isolated system of one neutral oxygen atom and one neutral vanadium atom, lowest-lying state found, classical elastic scattering, repulsive part of the interaction, vs. relative kinetic energy
functional: scalar-relativistic ωB97M-V
remark: not checked against measurements
transport cross section at 100 eV: 1.95 Å²
transport cross section at 300 eV: 1.18 Å²
transport cross section at 1000 eV: 0.576 Å²
transport cross section at 3000 eV: 0.238 Å²

T-phase (P42/nmc) ZrO2 (001) film with 8 layers of metal ions and vacuum on both sides, hkl in the 3.6 × 3.6 × 5.2 Å cell setting, 2 H2O/26 Å² adsorbed on each face
functional: r2SCAN+rVV10
remark: not checked against measurements; it may have no barrier to the lower form; sensitive to the arrangement of H; only metastable; the k-mesh can miss a band edge
bulk-referenced electron affinity (average of the two surfaces): 2.28 eV

Si in Fd-3m, No. 227, Hf on Si's site at the intrinsic stacking fault on (111), net charge 0, measured from its energy on the bulk site
functional: r2SCAN (VASP)
remark: not checked against measurements; a lower structure may be missing
E_seg (hexagonal stacking, 0.4 Å from the fault midplane): -0.401 eV
E_seg (hexagonal stacking, 2.8 Å from the fault midplane): -0.067 eV
site energy at 3.6 Å from the fault center (cubic stacking): -0.423 eV
site energy at 5.9 Å from the fault center (cubic stacking): 0.021 eV
site energy at 9.8 Å from the fault center (cubic stacking): -0.002 eV

bare amorphous HfO2, reaction Hf(OCH3)2* + CH3OH(g) → Hf(OCH3)3* + H* (on O) at a top Hf atom (originally bonded to 5 O), 1.19 nm² cell
functional: rev-vdW-DF2//r2SCAN+rVV10
remark: not checked against measurements; a state may be metastable; one patch of a glass that a learned potential made
ligand uptake energy (negative = exothermic): -0.73 eV